| crystal | symmetry | system | theory | result |
|---|---|---|---|---|
| MnIr4CuAl2 | P4/mmm, No. 123 | - | GAM | density of states within about 0.4 eV of the Fermi energy 0.664 states/eV per atom; highest spin moment of any atom 3.655 Bohr magnetons |
| ScP (scandium monophosphide) | P-6m2, No. 187 | -3% uniaxial strain parallel to [11-20] | WC | density of states within about 0.2 eV of the Fermi energy 0.129 states/eV per atom |